Computed values

## grain-boundary diffusion of Ti along the (10-12)[1-210] symmetric tilt boundary of hcp Ru
GGA-PBEsol results
remark: the same calculation in r2SCAN missed its lab check
Arrhenius activation energy for diffusion along [1-210], including any point-defect formation term: 3.84 eV
Arrhenius activation energy for diffusion along [10-1-1], including any point-defect formation term: 4.40 eV

## Mo (space group Im-3m), ordered alloy formed by replacing 1 out of every 16 Mo atoms with In, Mo15In cell in Pm-3m, no net charge, uniaxial-stress tension in [100], other stress components zero
RPBE results
true tensile stress σ at ε = 12.5%: 20.2 GPa
true tensile stress σ at ε = 15%: 19.6 GPa

## CH3N(CH2)CH2 on η2-CuAl(001) with mixed Al/Cu termination (cell axes ordered b < c < a)
optB88-vdW//rev-vdW-DF2 results
remark: the same calculation in rev-vdW-DF2 missed its lab check
energy of formation from CH4(g), NH3(g) and H2(g): 1.57 eV

## vacant O site near the junction of GeO2 with the (001) surface of Ge, 1.9 Å deep in the a-GeO2 layer measured from interface 1, bonded to 2 Ge
HSE results
remark: one site in one model
spin-only total magnetic moment of the supercell, charge state 0: 0.00 μ_B
shortest Ge–Ge internuclear distance across the vacancy with defect charge q = 0: 2.41 Å

## NH2 adsorbed on the Ir(111) surface with 1.9 preadsorbed Cp ligands per nm², 1.61 nm² surface supercell
rev-vdW-DF2 results
remark: this method missed its lab check on clean surfaces; the layer rearranges into a lower form than its reference
formation energy referenced to gas-phase NH3 and H2: -0.21 eV

## monoclinic HfO2 (space group P21/c), (Ti_Hf + v_O) complex, 3-fold Hf-coordinated O site, mean distance 2.08 Å, total magnetic moment 1 μB for q = +1 and 2 μB for q = 0
HISS results
remark: this method missed its lab check
(0/+1) thermodynamic transition level above the valence band edge: 4.77 eV
(0/+1) thermodynamic transition level below the conduction band edge: 1.80 eV

## Ge on Si's site near the interface of amorphous SiO2 on amorphous InGaZnO4, 5.7 Å into the amorphous SiO2 from interface 2, at a site bonded to 4 O, Fermi level at the VBM of amorphous InGaZnO4, against Ge and Si
HISS results
remark: one site in one model; not checked against measurements
defect formation energy in charge state 0: 4.06 eV

## θ-Al2O3 (space group C2/m), (N_O + N_O) complex, charge -1, spin 1/2, on the O site with 3 Al at a mean 1.79 Å and the O site with 3 Al at a mean 1.79 Å, about C2h symmetry, nucleus: O with 3 Al at 1.75 to 1.90 Å, 2.81 Å from the atom with the most spin, mean of 4 alike
r2SCAN on HSE06 geometries results
remark: this charge is never the stable one; in a test radical the isotropic part was over 25% off the all-electron value
isotropic hyperfine parameter a for ¹⁷O: -1.53 MHz
¹⁷O dipolar hyperfine coupling T (A∥ = a_iso + 2T): -1.13 MHz

## cubic BN (space group F-43m), (Mg_B + Mg_B) complex, most favourable atomic arrangement for each defect charge
DD-r2SCAN results
remark: the pair may not be bound; not checked against measurements
relaxation volume at charge -2, Fermi level at the top of the valence band: 20.7 Å^3
defect relaxation volume in charge state -2 at E_F = E_CBM: 19.5 Å^3
(dE_f/dε_∥)_min over orientations, (001) biaxial strain, tension positive, q = -2, E_F = E_VBM: -867 meV/%
(dE_f/dε_∥)_max over orientations, (001) biaxial strain, tension positive, q = -2, E_F = E_VBM: -767 meV/%
minimum ∂E_form/∂ε over orientations, uniaxial tension along [110] with lateral relaxation, charge state -2, Fermi level at E_v: -440 meV/%
max ∂E_form/∂ε for [110] uniaxial stress, tension positive, maximum taken over orientations, charge state q = -2, ε_F = VBM: -334 meV/%

## amorphous Ga-Zn mixed oxide with a molar Ga-to-Zn ratio of 1:2, Zn atom (bonded to 5 O; to 4 O without the defect; 3.77 Å from the defect) at interstitial H (charge -1; as H on metal; nearest metals Ga at 1.5 Å, Ga at 2.6 Å, Zn at 2.9 Å, Zn at 3.0 Å and Ga at 3.1 Å)
r²SCAN results
remark: not checked against measurements; a learned potential made the glass; usually not the lowest form at this charge; includes a lasting rearrangement of the glass; without the cell's charged background, about 0.2 eV higher per unit of positive charge; with the core hole its sign may differ
initial-state Zn 1s core-level shift (CLS) from the mean Zn binding energy in the defect-free film: -0.25 eV
initial-state ΔBE(Zn 1s) vs. the same atom without the defect: 0.19 eV

## amorphous phase of In-Ga-Zn-O with 2:1:3 cation stoichiometry, In atom (bonded to 5 O at 2.09 to 2.25 Å), defect-free, melt-quenched sample 6
HSE06 on r2SCAN geometries results
remark: such values missed their lab check, which had only other elements; a learned potential made the glass
¹¹⁵In quadrupole coupling C_Q (eQV_zz/h): 128 MHz

## polar orthorhombic (Pca21) HfO2 with Cr on 12.5% of the cation sites and compensating vacancies on 3.12% of the O sites, no applied stress, one quasirandom Hf28Cr4O62 supercell, single-domain homogeneous reversal, Pbcm-mediated, O crossing from one side of the cation planes to the other
r2SCAN+rVV10 results
remark: includes an atom's hop to another site
mean anion displacement relative to the cations: 0.777 Å
path-averaged Z* per anion: -2.03 e